Calculated properties

amorphous form of InGaZnO4, O atom (bonded to 2 In and 1 Ga; 2.83 Å from the defect) at an O vacancy holding one H (charge -1; as H on metal; the missing O was bonded to 3 In and 1 Zn; nearest metals Zn at 1.6 Å, In at 1.9 Å, In at 2.4 Å, In at 2.4 Å and Ga at 3.5 Å) | HSE06 on r2SCAN geometries (remark: such values missed their lab check; a learned potential made the glass; metals trap two of the electrons, and in HSE06 such forms are almost never as stable as charge +1) | ¹⁷O quadrupole coupling constant (C_Q): 5.74 MHz